PBEsol gives B3AlP3As [Amm2] (at 4.5 GPa) an average volume per atom of 14 Å³/atom.
LDA predicts that MgCd4S2Se3 [R3m] (-4.5% uniaxial strain along [0001]) has an energy difference ΔE with respect to the unstrained lattice of 10.45 meV per atom and a σ (uniaxial, tension positive) of -2.767 GPa.
PBEsol predicts that Sn3NO4F3 [R3] has an average volume per atom of 17 Å³/atom.
MACE-MPA-0 (machine-learned potential) predicts that Sc3SbBi2 [P-3m1] has an enthalpy of formation of -0.8 eV atom⁻¹.
r2SCAN+D3(BJ) predicts that Cd2ZnS2Te [P3m1] (remark: doubtful: the gap is so narrow that the bands may be crossed or inverted) has a calculated bandgap energy of 0.1 eV.
PBEsol gives Zn2ScGe [P4/mmm] a bulk modulus of 92 GPa.
HSE06 predicts that GaIn2Co6Cr3 [Immm] has a near-Fermi-level density of states (DOS, window half-width ≈ 0.4 eV) of 0.374 states/eV per atom, a spin polarisation near the Fermi level of 11.32 % and a largest single-site spin moment (m_max) of 3.656 μ_B.
r2SCAN predicts that HfZrN2 [R-3m] (on the lattice of YHfN2) has a calculated bandgap energy of 0.0 eV.
OFR2 predicts that In2MnMgF6 [Fm-3m] has a magnetic moment of 0.5 μ_B/atom.
PET-OMat-S (machine-learned potential) predicts that Ga8NP7 [P-4m2] has an orientation-averaged phonon thermal conductivity at 300 K of 51.21 W m⁻¹ K⁻¹, a κL (⊥ c, 300 K) of 52.22 W m⁻¹ K⁻¹, a c-axis phonon thermal conductivity κph at T = 300 K of 49.18 W m⁻¹ K⁻¹ and a directionally averaged lattice thermal conductivity at 300 K without isotope scattering of 53.64 W m⁻¹ K⁻¹.
LDA gives In4S3SeTe2 [R3m] (remark: doubtful: it includes the strain energy of another functional's geometry) an enthalpy of formation of -0.4 eV atom⁻¹.
PBEsol gives NiCr2In3O6 [C2/m] (remark: not the ground state) an enthalpy of mixing ΔH_mix from the R-3m end members InCrO2 and InNiO2 of -4.632 meV per atom, an isotropic Poisson ratio (VRH) of 0.322, a longitudinal sound speed in the polycrystalline material of 5.802 km/s, a speed of sound (shear waves, polycrystal) of 2.971 km/s and a Debye temperature from elastic constants of 429.0 K.
DD-r2SCANH gives Al4InP3As2 [Imm2] (-2.4% biaxial strain in the (001) plane) a calculated bandgap energy of 2.3 eV.
r2SCAN predicts that Li2KRbSe2 [P4mm] has a crystal density of 3.217 g/cc, a mean NN distance of 2.893 Å, a unit-cell parameter a of 4.548 Å, a c of 7.395 Å and a Se-site bond length averaged over the 4 nearest neighbours of 2.653 Å.
r2SCAN gives Au9Pd2Li [P-3m1] a lowest zone-center optical phonon frequency (negative if imaginary) of 46.10 cm^-1.
r2SCAN gives Cu3Au-type PtMn3 (+1.2% uniaxial strain along [110]) a lowest zone-center optical phonon frequency (negative if imaginary) of 125.9 cm^-1.
rev-vdW-DF2 gives CuCN [P6mm] an enthalpy of formation of 0.3 eV atom⁻¹. Experimentally, CuCN (phase not stated) has a formation enthalpy of 96.2 kJ/mol (298 K).
r2SCAN gives CaLiBN2 [I-4m2] an average volume per atom of 16 Å³/atom.
OFR2 gives gamma AlTi (+2.4% shear strain between [001] and [110]) a near-Fermi-level density of states (DOS, window half-width ≈ 0.2 eV) of 0.852 states/eV per atom, an average band velocity magnitude at EF of 3.826 10⁵ m/s, an energy difference ΔE with respect to the unstrained lattice of 3.540 meV per atom and a shear component of the stress tensor of 2.961 GPa.
r2SCAN predicts that Al2Se5 [I4/m] (-1% uniaxial strain along [100]) has an energy difference ΔE with respect to the unstrained lattice of 0.397 meV per atom and a σ (uniaxial, tension positive) of -0.512 GPa.
r2SCAN gives WNb [Fd-3m] (-1% uniaxial strain along [001]) a lowest zone-center optical phonon frequency (negative if imaginary) of 170.9 cm^-1.
PET-OMat-S (machine-learned potential) gives AlPS4 [I-4] an arithmetic mean of the Voigt and Reuss shear moduli of 13.29 GPa, a Young's modulus E in the Hill approximation of 32.78 GPa, an elastic stiffness constant C11 of 38.58 GPa, an elastic stiffness constant C12 of 0.70 GPa, an elastic stiffness constant C13 of 19.91 GPa and an elastic stiffness constant C33 of 34.50 GPa.
LDA gives TaHf2Se4Te2 [P3m1] (-0.5% uniaxial strain along [1-100]) a near-Fermi-level density of states (DOS, window half-width ≈ 0.2 eV) of 0.395 states/eV per atom.
B3PW91 gives Cs2TiF6 [Fm-3m] a calculated bandgap energy of 7.5 eV.